Simulation summary

RS-DDH predicts that monoclinic magnesium cadmium zinc selenide (MgCd2Zn3Se6) in Cm, No. 8 has a calculated largest Eg near the Fermi energy of 2.361 eV and a calculated energy separation between the highest filled and lowest empty states of 2.361 eV.

DFT-PBEsol predicts that the (100) face of orthorhombic mercury selenide (HgSe) in Pmn21, No. 31 (3.9-Å-thick slab) has a surface energy γ of 0.06 J m-2.

r²SCAN+rVV10 predicts that a neutral Pd-on-S antisite in PdV2S2Se4 in C2/m (27-atom cell, from the pure elements) has a formation enthalpy of 1.75 eV.

r²SCAN+rVV10 gives cubic V-Ir compound V3Ir (110) in Fm-3m, No. 225 (4.2-Å-thick slab) an E_vac − EF of 4.74 eV.